Calculated properties

Q: What does HISS give for a Ge vacancy near the interface of Al2O3 on Ge(001) (7.6 Å into the Ge from interface 1, the upper (001) face of Ge against Al2O3, at a site bonded to 4 Ge) (remark: one site in one model; not converged with the cell's size; the same calculation in HSE06 missed its lab check)?
A: The ε(0/-1) − E_VBM, Ge is 0.15 eV and the ε(-1/-2) − E_VBM, Ge is 0.34 eV.

Q: What does HSE06 hybrid DFT give for V_O defect in the interface region of GeO2 on Ge(110) (a-GeO2 side, 5.2 Å from interface 1, site with 2 Ge nearest neighbors) (remark: one site in one model; one charge is only metastable; this method missed its lab check)?
A: The ε(+2/+1) − E_VBM, Ge is -0.31 eV, the CTL (+2/+1) depth below the Ge CBM is 0.98 eV, the +2/+1 CTL referenced to the VBM of amorphous GeO2 is 2.98 eV, the (+2/+1) charge transition level below the CBM of amorphous GeO2 is 2.21 eV, the ε(+2/0) − E_VBM, Ge is -0.98 eV and the CTL (+2/0) depth below the Ge CBM is 1.65 eV.